hydroxylated α-Al2O3(0001) (15.3 bridging OH per nm²) with adsorbed WOF4, intact molecule, surface coverage 0.73 nm^-2 by r²SCAN+rVV10 (remark: not checked against measurements) => adsorption energy (negative if bound) -1.43 eV
diamond cubic Si (Fd-3m), interstitial Si, charge +1, spin 1/2, about C3v symmetry, nucleus: Si with 4 Si at 2.38 to 2.39 Å, 2.79 Å from the atom with the most spin by r²SCAN on HSE06 geometries (remark: this charge is never the stable one) => spin-up minus spin-down electron count in the atom's Voronoi cell 0.013 electrons
Si-substituted Pbca Hf0.5Zr0.5O2 (antipolar orthorhombic), Si/(all cations) = 6.25%, in-plane lattice fixed to the polar phase's (111) plane at +3% biaxial strain, most stable orientation of this phase, one Hf15Zr15Si2O64 special quasirandom structure by DFT (PBEsol) (remark: not checked against measurements) => E_rel (reference: monoclinic film) 91.4 meV per formula unit
amorphous HfO2 with 6.7 OH per nm², reaction Mo(CO)6 → Mo(CO)5* + CO, 1.19 nm² cell, gas at 10 Pa by transition-state theory on r²SCAN+rVV10 (remark: this method missed its lab check on sticking probabilities; one patch of a glass that a learned potential made) => log10 of the site-normalized net reaction rate in s⁻¹ at 150 °C, with competing channels neglected -4.8, log10 of the site-normalized net reaction rate in s⁻¹ at 250 °C, with competing channels neglected -3.9, log10 of the site-normalized net reaction rate in s⁻¹ at 350 °C, with competing channels neglected -3.3, log10 of the site-normalized net reaction rate in s⁻¹ at 450 °C, with competing channels neglected -2.8
CH2NH* → CH2* + NH* on the Sc/Si-terminated ScSi(010) surface (lattice parameters c < a < b) by rev-vdW-DF2 (remark: this method missed its lab check; the program warned about an electronic state) => ETS − EIS, with the adsorbed reactant as initial state 1.45 eV, ETS − E(gas-phase reactant) -0.30 eV
Ba3Cd2As4 (C2/m, #12), r2SCAN-relaxed structure, b < c < a by DFT (r2SCAN) (remark: without dispersion, so weakly bound layers or chains may lie too far apart; its Fermi surface is small, so slight doping could change this greatly; it has a gap, or nearly one, in some functional, so may be no metal) => average carrier speed at the Fermi level 2.92 ×10⁵ m/s
amorphous Ga2O3 (a-Ga2O3), Ga atom (neighbours O at 1.89, 1.93, 1.96, 1.96 and 2.00 Å; nearest metal Ga at 2.89 Å; 5.22 Å from the defect) at an O vacancy holding two H (charge +1; as one H on metal and a hydroxyl; the missing O was bonded to 3 Ga; nearest metals Ga at 2.0 Å, Ga at 2.2 Å, Ga at 2.6 Å, Ga at 2.7 Å and Ga at 2.9 Å) by LAK on r²SCAN geometries (remark: not checked against measurements; a learned potential made the glass; the isotropic part lacks core polarization; this form is never the stable one in HSE06) => Ga-69 isotropic HFCC 78.0 MHz, ⁶⁹Ga hyperfine tensor principal component with the smallest absolute value 74.2 MHz, intermediate-magnitude principal component of the gallium-69 hyperfine interaction 74.2 MHz, principal ⁶⁹Ga hyperfine coupling constant of largest magnitude 85.6 MHz
the reaction 7 AlH3(N(CH3)3)(g) + TiI4(g) → Al3Ti(s) + 4 AlH2I(g) + 7 N(CH3)3(g) + 13/2 H2(g) by RPBE//rev-vdW-DF2 (remark: this method missed its lab check, putting depositions too far uphill) => electronic reaction energy ΔEr 0.90 eV, ΔrG at 200 °C, pi = 1 bar for every gas -5.65 eV, ΔrG at 300 °C, pi = 1 bar for every gas -6.88 eV, ΔrG at 400 °C, pi = 1 bar for every gas -8.12 eV
Si at the bcc Mo Σ9 (221)[1-10] symmetric tilt GB, site of lowest segregation energy, one solute atom per 0.89 nm² by DFT (r2SCAN) => r_min(Si–Mo) measured from the solute 2.40 Å, q_Bader of the Si solute -0.60 e, Si solute Voronoi volume 14.2 Å^3
α-quartz SiO2(0001) with 9.7 geminal silanols per nm², etch step (*O)2Si(OH)2 + HF(g) + H2O(g) → (*O)SiF(OH)2 + *OH + H2O(g) (HF breaking the Si-O back bond, with H2O as the proton's relay), 1.44 nm² cell by RPBE//r²SCAN+rVV10 (remark: r2SCAN+rVV10 missed its lab check on barriers) => E(TS) − E(adsorbed state) 1.94 eV, ETS relative to the separated reactants 1.37 eV, backward barrier from the adsorbed product state 0.67 eV
reaction MoH(NH2)Cp2* → Mo(NH2)Cp2* + H* on Mo/N-terminated β-Mo2N(001) by rev-vdW-DF2 => transition-state Mo–H bond length for the bond being broken 3.00 Å, TS imaginary mode frequency with a frozen slab (absolute value) 242 cm⁻¹, net charge on the adsorbate at the saddle point (Bader partitioning) -1.33 e, ZPVE correction to the forward barrier height -0.08 eV
Os-for-Pt substitution in a freestanding 1T-phase PtSe2 monolayer by hybrid DFT (HSE06) (remark: such sites, shapes and spins missed their lab check) => total spin magnetization for charge state -1 1 Bohr magnetons, separation between the Os atom and its closest neighbour, Se, for q = -1 2.51 Å, Bader (QTAIM) charge of the Os atom, q = -1 0.57 e, total spin magnetization for charge state -2 0.0 Bohr magnetons, separation between the Os atom and its closest neighbour, Se, for q = -2 2.49 Å, Bader (QTAIM) charge of the Os atom, q = -2 0.42 e
O2 as a molecular interstitial in an amorphous oxide with cation composition In:Ga = 1:5, site beside a cavity, triplet O2 when q = 0, metal-bonded through only one O, O–Ga bond length 2.34 Å by DD-PBE0 (remark: a learned potential made the glass; not checked against measurements, and a related check on crystals missed; one site in one model) => effective correlation energy U_eff 0.78 eV
clean TiN(100), C atom (in C5H9O2; bonded to 4 C) of reacted tBuCOOH (split into C5H9O2 (on Ti) and H (on Ti)), surface coverage 0.86 nm⁻² by r²SCAN ΔSCF on r²SCAN+rVV10 geometries (remark: its lab check passed, but had no case like this; other products may be lower; the hole is probably overscreened in this small cell; a charge-transfer final state, so the main line may lie higher) => C 1s binding energy (referenced to the Fermi level, calibrated to one measured line) 286.24 eV
Si3N4(0001) (β phase, NH2: 6.0 nm⁻², NH: 6.0 nm⁻²), F atom (in F4H2MoN; bonded to Mo; accepting an H bond from N; one of 3 alike) of the adsorbed product of the step N-MoF5* + NH3 → N-MoF4(NH2)* + HF (earlier: MoF6 binds at N-H and loses F as HF), surface coverage 0.67 nm⁻² by r²SCAN+rVV10 (remark: the product may have lower forms) => bond distance R(F–Mo) 1.91 Å, H···acceptor distance of the hydrogen bond accepted from N 2.15 Å, perpendicular height above the outermost heavy atom of the adsorbate-free substrate 1.5 Å
cubic boron monoarsenide, As_B–H_i complex, most favourable atomic arrangement for each defect charge by hybrid DFT (HSE06) (remark: not checked against measurements) => formation energy change ΔE_form at the VBM for defect charge -1 and a -1.5% hydrostatic change in cell volume 276 meV, formation energy change ΔE_form at the VBM for defect charge -1 and a +1.5% hydrostatic change in cell volume -271 meV, change in defect formation energy at -2% biaxial strain in the (001) plane, most favorable orientation, charge state -1, Fermi level at the VBM 395 meV, strain-induced shift in formation energy for the lowest-energy defect orientation, uniaxial stress along [110], -1% strain, q = -1, EF = E_VBM 45 meV, strain-induced shift in formation energy for the lowest-energy defect orientation, uniaxial stress along [110], +1% strain, q = -1, EF = E_VBM -206 meV
[1-210]-tilt symmetric grain boundary on (20-27) in hcp-Ru by DFT (r2SCAN) (remark: a lower structure may exist) => min. Ru-Ru interatomic distance, d_min 2.49 Å
Me-amd adsorbed on Al/Ni-terminated NiAl(110) precovered with 4.9 CN per nm², 1.64 nm² cell, Me-amd: N,N'-dimethylacetamidinate by optB88-vdW//rev-vdW-DF2 (remark: the same calculation in rev-vdW-DF2 missed its lab check on clean surfaces) => formation energy (gas-phase references: CH4, NH3, H2) 2.54 eV
gaseous BF2I, name: difluoroiodoborane by PBE0-D3(BJ)//ωB97X-D3(BJ) => vertical ionisation energy (VIE) 10.39 eV, adiabatic ionization energy 10.15 eV
reduced-density amorphous InGaZnO4 (ρ = 5.53 g cm⁻³), In atom (neighbours O at 2.05, 2.09, 2.16 and 2.21 Å; nearest metal Ga at 3.13 Å; 2.09 Å from the defect) at an O vacancy (charge +1; the missing O was bonded to 1 In, 1 Ga and 1 Zn; nearest metals Ga at 1.9 Å, In at 2.1 Å, Zn at 2.7 Å, Zn at 2.8 Å and Zn at 3.4 Å) by HSE06 on r²SCAN geometries (remark: not checked against measurements; a learned potential made the glass; it may ionize in a larger cell; this method's Ga and In couplings were 30 to 70% too small in two measured radicals; the isotropic part lacks core polarization; this form is never the stable one in HSE06) => ¹¹⁵In hyperfine tensor average (Axx + Ayy + Azz)/3 1033 MHz, ¹¹⁵In A-tensor principal value (smallest by absolute value) 996 MHz, A_mid(¹¹⁵In) (hyperfine principal value of intermediate magnitude) 1000 MHz, largest-magnitude principal value of the ¹¹⁵In hyperfine tensor 1103 MHz
amorphous oxide with a metal composition of In:Ga:Zn = 1:3:2, O atom (neighbours Ga at 1.86 Å (which has 4 O), Ga at 1.92 Å (5 O), In at 2.13 Å (5 O)), sample 7, generated by quenching, no defect introduced by LAK ΔSCF on r²SCAN geometries (remark: not checked against measurements; a learned potential made the glass) => O 1s chemical shift in binding energy, referenced to the average of all O sites in the defect-free film 0.14 eV
gas-phase reaction TiCl4 + Si(CH3)(OSiH3)3 → Ti(CH3)Cl3 + SiCl(OSiH3)3, second reactant: a molecular model of a methyl; surface modeled: a low-k organosilicate by transition-state theory with Eckart tunneling on PBE0-D3(BJ)//ωB97X-D3(BJ) (remark: not checked against measurements; another of the model's groups binds in the highest saddle, which may lie too low) => log₁₀[k∞(100 °C)/(cm³ molec⁻¹ s⁻¹)] -39.1, log₁₀[k∞(200 °C)/(cm³ molec⁻¹ s⁻¹)] -34.3, log₁₀[k∞(300 °C)/(cm³ molec⁻¹ s⁻¹)] -31.1, log₁₀[k∞(400 °C)/(cm³ molec⁻¹ s⁻¹)] -28.9
splitting of the silicon model compound Si(OH)3-SiH2OH at the Si-Si bond by HF in water, with 3 extra explicit water molecules and 1 M etchant, via an associative route by DLPNO-CCSD(T)/CBS//B3LYP-D4 plus ωB97M-V/SMD solvation (remark: this method missed its lab check) => ΔG(separated reactants → reactant complex) at 25 °C 20.7 kJ mol⁻¹, Gibbs energy of activation for TS1 measured from the separated reactants (Si-F formation and H transfer, 25 °C) 61.2 kJ mol⁻¹, Gibbs free energy of the first intermediate (adduct) relative to the separated reactants at 25 °C 41.1 kJ mol⁻¹, G_rel of the second TS (Si–Si bond rupture, 25 °C, zero at the isolated reactants) 91.6 kJ mol⁻¹, Gibbs free energy of the second intermediate (bond cleaved, new group on the central atom) relative to the separated reactants at 25 °C 51.1 kJ mol⁻¹, ΔG(TS3, 2 H transfers) vs. separated reactants at 25 °C 66.5 kJ mol⁻¹
amorphous oxide with a metal composition of In:Ga:Zn = 4:1:1, O atom (bonded to 2 In, 1 Ga and 1 Zn; 2.79 Å from the defect) at an O vacancy holding one H (charge -1; as H on metal; the missing O was bonded to 4 In; nearest metals Ga at 1.7 Å, In at 1.7 Å, In at 1.8 Å, In at 3.2 Å and Zn at 3.6 Å) by DFT (r2SCAN) (remark: such values missed their lab check; a learned potential made the glass; it may ionize in a larger cell; metals trap two of the electrons, and in HSE06 such forms are almost never as stable as charge +1) => C_Q(¹⁷O) -1.48 MHz, asymmetry parameter of the nuclear quadrupole interaction 0.79